DFT results

formula  method  result
monolayer SnS₂ stacked on monolayer MoO₃  r²SCAN+rVV10  E_bind 9.15 meV/Å^2; interface spacing 2.875 angstrom; interface dipole barrier -0.02 eV
monolayer PbFI stacked on monolayer GeH  r²SCAN+rVV10  E_bind 8.13 meV/Å^2; interface dipole barrier -0.023 eV